Simulation summary

Cs2PbPdCl6 [Fm-3m]
functional: DFT-r2SCAN
near-Fermi-level density of states (DOS, window half-width ≈ 0.4 eV): 0.366 states/eV per atom

Ca9Te2SeC9 [P-62m]
functional: DFT-PBEsol
electron effective mass: 1.15 mₑ

IrHf2Si2 [P4/mbm]
functional: DFT-HSE06
remark: doubtful: it includes the strain energy of another functional's geometry
enthalpy of formation: -1.11 eV per atom

Hf2CuLaN4 [Cmcm], arsenic dopant on a nitrogen site (next to 4 Hf), 1 in 16
functional: DFT-r2SCAN
a: 3.382 Å
unit cell dimension b: 11.13 Å
c: 11.24 Å
mean dopant-site bond length (CN = 4): 2.532 Å
relative change in volume per atom: 4.400 %

Cu3Ag2(0001) [R-3m], 10.7 Å film
functional: DFT-r2SCAN
surface formation energy: 0.84 J m-2

AlZr2Sc [P4/mmm], hafnium dopant on a zirconium site, 12.5% Hf
functional: HSE12
near-Fermi-level density of states (DOS, window half-width ≈ 0.4 eV): 0.792 states/eV per atom

Pd4As [P-421c]
functional: WC
remark: doubtful: it includes the strain energy of another functional's geometry
enthalpy of formation: -0.27 eV per atom

YNi4GaAl2 [R-3m]
functional: SevenNet-l3i5 (machine-learned potential)
C44: 39.45 GPa
polycrystalline Poisson's ratio ν (Hill average): 0.367
polycrystalline longitudinal sound velocity: 5.253 km s⁻¹
shear sound speed (polycrystalline): 2.409 km s⁻¹
Debye temperature from elastic wave velocities: 331.5 K

As2Se3 [C2/m], Nb substituting for As (3-fold site), 1 in 12
functional: DFT-PBEsol
remark: doubtful
net spin magnetisation per cell: 0.500 μB
max. atomic spin moment m_s: 0.554 μB

IrSc6Sb2(10-10) [P-62m], 19.8 Å film
functional: DFT-r2SCAN
surface formation energy: 1.00 J m-2

SnTi3 [Pm-3m], gallium dopant on a tin site, 1 in 8
functional: rev-vdW-DF2
remark: doubtful: it includes the strain energy of another functional's geometry
ΔE_sub: -0.42 eV

NbYN2 [Pnma]
functional: PET-OMAD-S (machine-learned potential)
atomic volume: 12.3 Å³/atom

AgCl(11-20) [R3m], 4.2 Å film
functional: DFT-HSE06
calculated direct band gap: 3.398 eV
measured: bulk AgCl (phase not stated): smallest direct gap 5.46 eV (4.2 K, exciton peak plus binding energy, optical absorption)

Al2Ti5C2N [R-3m], neutral vacancy on the nitrogen sublattice, 40-atom cell
functional: DFT-HSE06
near-Fermi-level density of states (DOS, window half-width ≈ 0.4 eV): 0.336 states/eV per atom

BiAgBa [P4/nmm], cadmium dopant on a silver site, 1 in 8
functional: DFT-r2SCAN
a: 5.108 Å
c: 7.718 Å
mean dopant-site bond length (CN = 4): 3.086 Å
relative change in volume per atom: 1.048 %

GaTaSc [P4/nmm], tin dopant on a gallium site, 1 in 8
functional: MS1
near-Fermi-level density of states (DOS, window half-width ≈ 0.4 eV): 0.637 states/eV per atom

Ru6TaHf5 [Immm], neutral vacancy on the hafnium sublattice (site 3 of 3), 24-atom cell
functional: MS0
near-Fermi-level density of states (DOS, window half-width ≈ 0.4 eV): 0.240 states/eV per atom

Ba5SSe4(100) [Immm], 9.2 Å film
functional: DFT-HSE06
ionization energy: 4.46 eV

YLaS3 [P21/m], phosphorus dopant on a sulfur site (5-fold site), 1 in 24
functional: r2SCAN0
calculated largest energy gap near the Fermi level: 2.326 eV
calculated HOMO-LUMO energy gap ΔE_HL: 2.326 eV
net spin magnetisation per cell: 1 μB
max. atomic spin moment m_s: 0.554 μB

Co3PtNi2, (001) film, about 10 Å thick, with Fe for the outermost Co
functional: DFT-PBEsol
magnetization M: 1.37 Bohr magnetons per atom

InHf2C [R3m]
functional: DFT-r2SCAN
a: 3.306 Å
c: 22.33 Å
mass density: 11.40 g/cm³
mean nearest-neighbour distance: 2.481 Å
closest atom–atom distance: 2.248 Å
measured: InHf2C (P63/mmc): density 11.57 g/cm³ (theoretical density from lattice parameters)

SnPb4Se5 [C2/m], neutral tin-on-lead antisite (site 2 of 2), 30-atom cell
functional: TM
calculated HOMO-LUMO energy gap ΔE_HL: 0.159 eV

BiAu2Y2(101) [P4/mbm], 10.3 Å film
functional: DFT-HSE06
E_vac − E_F: 3.26 eV

PtSTe [C2/m], neutral Pt vacancy, 36-atom cell, from the pure elements
functional: r2SCAN+D3(BJ)
formation energy E_f: 2.63 eV

Zn4CdS2Te3(11-20) [R3m], 4.2 Å film
functional: r2SCAN+D3(BJ)+SOC
remark: doubtful: it includes the strain energy of another functional's geometry
surface formation energy: 0.36 J m-2

TiZnO3(010) [P-1], 9.7 Å film
functional: optB86b-vdW
remark: doubtful: it includes the strain energy of another functional's geometry
surface formation energy: 0.71 J m-2

CaPtAl [Pbcm], (010) surface, 7.5 Å film
functional: MACE-MPA-0 (machine-learned potential)
surface formation energy: 1.18 J m-2

Ru [R-3m], (11-20) surface, 6.7 Å film
functional: DFT-r2SCAN
near-Fermi-level density of states (DOS, window half-width ≈ 0.2 eV): 1.223 states/eV per atom

Ga4IrCa(001) [Pmma], 13.8 Å film
functional: HISS
calculated bandgap: 0.00 eV

Y2LuAlO6 [R-3], neutral Y vacancy, 30-atom cell, from the pure elements
functional: r2SCAN+D3(BJ)-ATM
formation energy E_f: 12.95 eV

CuBaAs(110) [I41md], 9.4 Å film
functional: DFT-HSE06
calculated direct band gap: 1.077 eV

PtZrSe2Te2 [P3m1]
functional: DFT-HSE06
near-Fermi-level density of states (DOS, window half-width ≈ 0.4 eV): 0.245 states/eV per atom